When phenol adsorbed on bare α-Al2O3(0001) (associative (non-dissociative) adsorption at 0.73 nm⁻²) is calculated with ωB97M-V//r²SCAN+rVV10, the binding energy to the surface (negative if bound) is -1.86 eV. We ran r²SCAN+rVV10 on As(OEt)3 adsorbed on α-cristobalite SiO2(101) with 4.9 single silanols per nm² (associative (non-dissociative) adsorption at 0.61 nm⁻²) (remark: this method missed its lab check) and found that its binding energy to the surface (negative if bound) is -1.17 eV.